Hf3TaPd2Si4 [Cm, no. 8] by MACE-MPA-0 (machine-learned potential) => bulk elastic modulus 181 GPa
AgCu2AsTe4 [I-42m] by PET-OMAD-S (machine-learned potential) (remark: without LO-TO splitting) => highest-frequency Γ mode without LO–TO splitting 197 1/cm
TaIrSi [F-43m, no. 216], under uniaxial strain of -4.5% in the [111] direction, other dimensions fixed by PET-MAD-S 1.6 (machine-learned potential) => lowest Γ-point phonon frequency excluding acoustic modes (imaginary reported as negative) 215.0 1/cm
KLiS [P-6m2, no. 187] by PBEsol => static dielectric constant 8.1
As2Se3 [P-3m1], +0.8% biaxial strain in the (0001) plane by rev-vdW-DF2 => lowest Γ-point phonon frequency excluding acoustic modes (imaginary reported as negative) 63.98 1/cm
MgLa2VO6 [R-3, no. 148] by HSE06+BSE (remark: doubtful) => binding energy of the lowest Q = 0 exciton 1.792 eV, lowest optically allowed excitonic transition energy 2.533 eV
Ba2MgCdAu4Zn2 [C222] by optPBE-vdW => theoretical band-gap energy 0.00 eV
MgPt6Ga [P4/mmm, no. 123] by OFR2 => average DOS within approximately ±0.2 eV of the Fermi level 0.685 states/eV per atom
La2RhTe [R-3m] by LDA (remark: doubtful: it includes the strain energy of another functional's geometry) => ΔHf -1.07 eV/atom
CsMgBeF5 [P1, no. 1] by r2SCAN (remark: doubtful) => mh* (harmonic average over directions) 5.923 m₀
K2PdO3 [C2/m] by PBEsol => ΔHf -0.95 eV/atom
InRh2Si [P4/mmm] by MACE-MPA-0 (machine-learned potential) => ΔHf -0.63 eV/atom
Al2Se5 [I4/m, no. 87], biaxial ε∥ = +1%, (001) plane by r2SCAN => static dielectric constant 24.1
PtAgCu2 [P4mm] by HSE12s+SOC => theoretical band-gap energy 0.00 eV
CaMgPt2Al [I-4m2, no. 119] by PBEsol => bulk elastic modulus 97 GPa
CSbO3 [R-3m, no. 166] by optPBE-vdW => theoretical band-gap energy 1.71 eV
Al3PSb2 [I-4m2, no. 119], biaxial ε∥ = -1.5%, (001) plane by r2SCAN => relative change in the (001) interplanar spacing 1.429 %
Zn4SeTe3 [I-42m, no. 121] by LDA => volume per atom 25.7 A^3/atom
NiAu5Pd2 [C222, no. 21] by EAM (force field) => polycrystalline shear wave velocity 1.476 km s⁻¹, ΘD (elastic) 198.4 K
L12 Mn3Ge by HSE12s => theoretical band-gap energy 0.00 eV; vs experimental value: Mn3Ge (phase not stated): band gap 0 eV (a metal, no gap)
PbO2 [I4/m, no. 87], under uniaxial strain of -4.5% in the [110] direction, other dimensions fixed by HSE06 => lowest Γ-point phonon frequency excluding acoustic modes (imaginary reported as negative) 45.41 1/cm
In2Ga3AlN6 [P3m1, no. 156] by r2SCAN => ΔHf -0.55 eV/atom
NbV2Mo3 [C2/m] by PBEsol => average DOS within approximately ±0.2 eV of the Fermi level 0.745 states/eV per atom, G_VRH 79.37 GPa, modulus of elasticity (Hill average) 214.2 GPa, ν (Hill average) 0.349, polycrystalline longitudinal elastic wave velocity vl 6.171 km s⁻¹, polycrystalline shear wave velocity 2.970 km s⁻¹
BiAlF6 [R-3, no. 148], external pressure of 12 GPa by PBEsol (remark: without LO-TO splitting) => highest-frequency Γ mode without LO–TO splitting 620 1/cm
Ti4Ta4SiGe3 [Amm2, no. 38] by MACE-MPA-0 (machine-learned potential) => lowest Γ-point phonon frequency excluding acoustic modes (imaginary reported as negative) -51.20 1/cm
LiCuC2 [P4/mmm, no. 123] by vdW-DF3-opt2 => lowest Γ-point phonon frequency excluding acoustic modes (imaginary reported as negative) 163.7 1/cm
Mg2CdZnO4 [R-3m] by PBEsol => lowest Γ-point phonon frequency excluding acoustic modes (imaginary reported as negative) 87.88 1/cm, mean clamped-ion dielectric constant 4.412, isotropic average of the lattice thermal conductivity tensor at 300 K 6.972 W/m-K, 300 K lattice thermal conductivity (LTC) transverse to the c axis 8.082 W/m-K, c-axis lattice thermal conductivity at 300 K 4.753 W/m-K, isotropic average of the lattice thermal conductivity tensor at 300 K in the absence of isotopic disorder 7.133 W/m-K
CaMgNb2B8 [Immm, no. 71] by PBEsol => ΔHf -0.55 eV/atom
IrSnS [P2_1/c, no. 14] by PBEsol => conduction-band effective mass 1.66 m₀
KRbLaYTe2S2 [P2/m, no. 10] by HISS => bulk elastic modulus 33 GPa
ScAl2N3 [Imm2, no. 44] by PET-OMAD-S (machine-learned potential) => G_VRH 70.29 GPa, modulus of elasticity (Hill average) 185.9 GPa, ν (Hill average) 0.323, polycrystalline longitudinal elastic wave velocity vl 8.942 km s⁻¹, polycrystalline shear wave velocity 4.577 km s⁻¹, ΘD (elastic) 673.9 K
GaSb3STe5 [R3m, no. 160], external pressure of 2 GPa by TASK => theoretical band-gap energy 0.00 eV